Computed values

When a silver dopant on a copper site in ZrCuGe2 [P4/nmm] (site fraction 1/8) is calculated with DFT-PBEsol, the substitution energy is 0.65 eV.

We ran SevenNet-0 (machine-learned potential) on an antimony dopant on a titanium site in FeB-type TiSi (site fraction 1/16) and found that its substitution energy is 3.48 eV.